Calculated properties

TiGeSi2O8 in P3m1, No. 156 by MACE-MPA-0 (machine-learned potential) => formation energy from the elements -2.65 eV atom⁻¹
AgBiPCl in Pmn21 by DFT-PBEsol => formation energy from the elements -0.22 eV atom⁻¹